Simulation summary

Crystal & Space group & System & Method & Remark & Result & expt. \\
\hline
C3 Mo2 Ti2 & R3m & ε$_{biax}$ = +2% in the (0001) plane, all other strains zero & DFT-PBEsol & - & density of electronic states g(E) within roughly 0.2 eV on either side of the Fermi level 0.596 states/eV per atom; total energy per atom referenced to zero strain 16.36 meV/atom; direction-averaged in-plane stress σ$_{ip}$ (positive for tension) 11.29 GPa & - \\
KBiSn2O6 & Fm-3m & - & DFT-r2SCAN & doubtful & hole effective mass (harmonic mean over directions) 1.291 m₀ & - \\
C3 Ta1 Ti2 & P-3m1 & - & DFT-PBEsol & - & ΔE$_f$ -0.88 eV per atom & - \\
Al1 N2 Y1 & P3m1 & - & HSE06@PBE & - & calculated energy gap 3.04 eV & - \\
Bi1 Sb1 Se1 Te2 & - & 2D form, uniaxial strain ε$_{yy}$ = +4.5%, y in-plane and ⊥ shortest lattice vector & PW91 & - & E$_{vac}$ − E$_{VBM}$ 5.08 eV & - \\
Au1 Ga1 Se1 Te1 & - & 2D form & revPBE & - & density of electronic states g(E) within roughly 0.2 eV on either side of the Fermi level 0.613 states/eV per atom & - \\
Sc2InAlN4 & C2/m & +1.6% uniaxial strain along [100] & DFT-PBEsol & - & total energy per atom referenced to zero strain 3.054 meV/atom; axial stress under uniaxial loading (tensile positive) 5.545 GPa & - \\
As2 Ga3 P1 & Cm & under uniaxial strain of -1.2% in the [001] direction & GFN1-xTB (tight binding) & - & total energy per atom referenced to zero strain 0.752 meV/atom; axial stress under uniaxial loading (tensile positive) -0.865 GPa & - \\
α-Al2O3 & R-3c & - & DFT-PBE & - & static k value 11.0 & static permittivity 9 (substrate ceramic, at 1 MHz) \\
In3AlAs4 & R3m & -0.75% biaxial strain in the (0001) plane & DFT-PBEsol & - & total energy per atom referenced to zero strain 1.193 meV/atom; direction-averaged in-plane stress σ$_{ip}$ (positive for tension) -0.953 GPa & - \\
Co1 Pd1 Se2 & R-3m & ε$_{biax}$ = +2.4% in the (0001) plane, all other strains zero & DFT-PBE & - & mean nearest-neighbour distance 2.400 angstrom; minimum first-shell distance around Pd 2.440 angstrom; maximum first-shell bond length around palladium 2.440 angstrom & - \\
Ca1 O6 Pb1 Ru2 & P4/mmm & - & DFT-r2SCAN & - & density of electronic states g(E) within roughly 0.2 eV on either side of the Fermi level 0.242 states/eV per atom; spin polarization near E$_F$ -66.34 %; max. atomic spin moment m$_s$ 1.477 μ_B & - \\
ordered PbZr$_{0.5}$Ti$_{0.5}$O$_3$ & Pmm2 & input geometry: Pmm2, No. 25 & DFT-r2SCAN & - & ΔE$_f$ -2.62 eV per atom & - \\
F1 K1 Nb4 O5 & P4/mmm & +1.8% [100]/[001] shear strain & DFT-PBEsol & - & density of electronic states g(E) within roughly 0.4 eV on either side of the Fermi level 0.237 states/eV per atom; total energy per atom referenced to zero strain 0.724 meV/atom; shearing stress 0.995 GPa & - \\
Co3 Cu1 & P-6m2 & +1.12% [1-100]/[0001] shear strain & MEAM (force field) & - & total energy per atom referenced to zero strain 0.296 meV/atom; shearing stress 0.749 GPa & - \\
SnSiC2 & R3m & +1.6% biaxial strain in the (0001) plane & DFT-PBEsol & - & cell parameter a 3.376 angstrom; c 16.30 angstrom; theoretical density 5.291 g/cc; mean nearest-neighbour distance 1.963 angstrom; minimum first-shell distance around C 1.854 angstrom; maximum first-shell bond length around carbon 2.199 angstrom & - \\